1. Si, nearest-neighbor Bi_Si–F_i pair, minimum-energy configuration at every charge state: hybrid DFT (HSE06) (remark: the pair may not be bound) relaxation volume (charge +2, Fermi level at the valence band top) 29.1 Å³, relaxation volume (charge +2, Fermi level at the conduction band bottom) 23.4 Å³, slope of the formation energy with tensile biaxial strain in the (001) plane (charge +2, Fermi level at the valence band top, minimum over orientations) -228 meV/%, slope of the formation energy with tensile biaxial strain in the (001) plane (charge +2, Fermi level at the valence band top, maximum over orientations) -217 meV/%, slope of the formation energy with tensile strain under uniaxial stress along [110] (charge +2, Fermi level at the valence band top, minimum over orientations) -150 meV/%, slope of the formation energy with tensile strain under uniaxial stress along [110] (charge +2, Fermi level at the valence band top, maximum over orientations) -62 meV/%